Computed values

compound & space group & system & method & ionization energy [eV] \\
\hline
Cs₂PdS₂ (110) surface & Cmc2₁, #36 & 10.6 Å thick film & HSE06 & 2.33 \\
NaLiTe (010) surface & Pnma, #62 & 11.4 Å thick film & PBEsol & 4.66 \\
LaAgSeTe & R-3m & (11-20) surface, 7.1 Å film & PBEsol & 4.46 \\
HPbOI & C2/m, #12 & ultrathin sheet, 1 ML & HISS & 6.46 \\
Pb₃S₂Br₂ & - & (001)-oriented film, ~8 Å thick, indexed on the ordered crystal's axes, outermost Br replaced by I & WC & 5.19 \\
BaAgF₅ (010) surface & P1̄, #2 & 13.5 Å thick film & r2SCAN+D3(BJ)-ATM & 8.29 \\
Hf₃S₄SeTe & Cm, #8 & ultrathin sheet, 1 ML & HSE06+D3 & 5.51 \\
lanthanum cobaltate (LaCoO₃) & Pnma, #62 & (001) surface, 5.4 Å thick film & r2SCAN & 4.94 \\